compound & system & theory & remark & result \\
\hline
gaseous Ni(NMe2) & name: (dimethylamido)nickel & binary-encounter-Bethe (BEB) theory on G0W0 levels//ωB97X-D3(BJ) & not checked against measurements & total EI cross section (8 eV) 0.113 Å²; total EI cross section (10 eV) 0.775 Å²; total EI cross section (12 eV) 1.53 Å²; total EI cross section (15 eV) 2.94 Å²; total EI cross section (20 eV) 5.70 Å²; total EI cross section (30 eV) 9.57 Å² \\
gaseous GaMe(vinyl) & name: methyl(vinyl)gallium & binary-encounter-Bethe (BEB) theory on G0W0 levels//ωB97X-D3(BJ) & not checked against measurements & total EI cross section (8 eV) 0.119 Å²; total EI cross section (10 eV) 0.455 Å²; total EI cross section (12 eV) 1.19 Å²; total EI cross section (15 eV) 2.56 Å²; total EI cross section (20 eV) 5.26 Å²; total EI cross section (30 eV) 8.89 Å² \\
gaseous CoH(iPr-amd) & name: (N,N'-diisopropylacetamidinato)hydridocobalt & binary-encounter-Bethe (BEB) theory on G0W0 levels//ωB97X-D3(BJ) & not checked against measurements & total EI cross section (8 eV) 0.0262 Å²; total EI cross section (10 eV) 0.522 Å²; total EI cross section (12 eV) 1.41 Å²; total EI cross section (15 eV) 4.14 Å²; total EI cross section (20 eV) 10.4 Å²; total EI cross section (30 eV) 19.9 Å² \\
gaseous HfI3 & name: hafnium triiodide & binary-encounter-Bethe (BEB) theory on G0W0 levels//ωB97X-D3(BJ) & not checked against measurements & total EI cross section (8 eV) 0.0528 Å²; total EI cross section (10 eV) 0.351 Å²; total EI cross section (12 eV) 2.59 Å²; total EI cross section (15 eV) 7.12 Å²; total EI cross section (20 eV) 12.6 Å²; total EI cross section (30 eV) 18.5 Å² \\
gaseous GeEt3 & name: triethylgermanium & binary-encounter-Bethe (BEB) theory on G0W0 levels//ωB97X-D3(BJ) & not checked against measurements & total EI cross section (8 eV) 0.132 Å²; total EI cross section (10 eV) 0.564 Å²; total EI cross section (12 eV) 1.48 Å²; total EI cross section (15 eV) 3.88 Å²; total EI cross section (20 eV) 9.20 Å²; total EI cross section (30 eV) 16.6 Å² \\
gaseous PtCp2 & name: bis(cyclopentadienyl)platinum & binary-encounter-Bethe (BEB) theory on G0W0 levels//ωB97X-D3(BJ) & not checked against measurements & total EI cross section (8 eV) 0.336 Å²; total EI cross section (10 eV) 1.89 Å²; total EI cross section (12 eV) 4.09 Å²; total EI cross section (15 eV) 8.19 Å²; total EI cross section (20 eV) 15.2 Å²; total EI cross section (30 eV) 24.9 Å² \\
gaseous Ta(NtBu)H & name: (tert-butylimido)hydridotantalum & binary-encounter-Bethe (BEB) theory on G0W0 levels//ωB97X-D3(BJ) & not checked against measurements; a ground state's spin is unsure; spin-contaminated; lacks the spin-orbit correction & total EI cross section (8 eV) 0.460 Å²; total EI cross section (10 eV) 1.31 Å²; total EI cross section (12 eV) 2.55 Å²; total EI cross section (15 eV) 5.23 Å²; total EI cross section (20 eV) 10.0 Å²; total EI cross section (30 eV) 16.1 Å² \\
gaseous InMe(PH3) & name: methyl(phosphine)indium & binary-encounter-Bethe (BEB) theory on G0W0 levels//ωB97X-D3(BJ) & not checked against measurements & total EI cross section (8 eV) 0.297 Å²; total EI cross section (10 eV) 1.00 Å²; total EI cross section (12 eV) 1.90 Å²; total EI cross section (15 eV) 3.75 Å²; total EI cross section (20 eV) 6.87 Å²; total EI cross section (30 eV) 10.8 Å² \\
gaseous NiMe2(cod) & name: (1,5-cyclooctadiene)dimethylnickel & binary-encounter-Bethe (BEB) theory on Hartree-Fock orbitals with an ωB97M-V threshold & not checked against measurements; its ionization threshold is unsure & total EI cross section (8 eV) 0.0981 Å²; total EI cross section (10 eV) 0.669 Å²; total EI cross section (12 eV) 1.55 Å²; total EI cross section (15 eV) 3.88 Å²; total EI cross section (20 eV) 8.86 Å²; total EI cross section (30 eV) 17.0 Å² \\
gaseous Ru(EtCp)(CO)2 & name: dicarbonyl(ethylcyclopentadienyl)ruthenium & binary-encounter-Bethe (BEB) theory on G0W0 levels//ωB97X-D3(BJ) & not checked against measurements & total EI cross section (8 eV) 0.121 Å²; total EI cross section (10 eV) 0.983 Å²; total EI cross section (12 eV) 2.41 Å²; total EI cross section (15 eV) 5.10 Å²; total EI cross section (20 eV) 11.3 Å²; total EI cross section (30 eV) 20.4 Å² \\
gaseous CoCp(NCMe) & name: (acetonitrile)(cyclopentadienyl)cobalt & binary-encounter-Bethe (BEB) theory on G0W0 levels//ωB97X-D3(BJ) & not checked against measurements; a ground state's spin is unsure & total EI cross section (8 eV) 0.0988 Å²; total EI cross section (10 eV) 0.827 Å²; total EI cross section (12 eV) 1.71 Å²; total EI cross section (15 eV) 3.76 Å²; total EI cross section (20 eV) 8.10 Å²; total EI cross section (30 eV) 14.8 Å² \\
gaseous Rh(acac)(C4H6) & name: (acetylacetonato)(butadiene)rhodium & binary-encounter-Bethe (BEB) theory on Hartree-Fock orbitals with an ωB97M-V threshold & not checked against measurements & total EI cross section (8 eV) 0.0844 Å² \\